Calculated properties

r2SCAN+rVV10 run on monoclinic GaVSe3 (P21/m) finished: net spin moment = 0.0 μB per atom
r2SCAN+U run on triclinic BaCoP2O7 (P-1) finished: net spin moment = 0.0 μB per atom
DFT (r2SCAN) run on cubic Ca6TaO8 (Fm-3m) finished: net spin moment = 0.0 μB per atom
DFT (r2SCAN) run on monoclinic NiCo2Se4 finished: net spin moment = 0.0 μB per atom
r2SCAN+rVV10 run on monoclinic FeTaTe3 (P21/m) finished: net spin moment = 0.0 μB per atom
r2SCAN+rVV10 run on Y2FeCo (R3m) finished: net spin moment = 0.0 μB per atom
DFT (r2SCAN) run on tetragonal UNi2B2C (I4/mmm) finished: net spin moment = 0.0 μB per atom
DFT (r2SCAN) run on monoclinic CuWO3F2 (P21/m) finished: net spin moment = 0.0 μB per atom